With DFT-PBEsol, we obtain for rhombohedral Ta3Hf2C5 (R-3m) (ε_biax = +2% in the (0001) plane) a calculated VBM–CBM gap of 0.00 eV.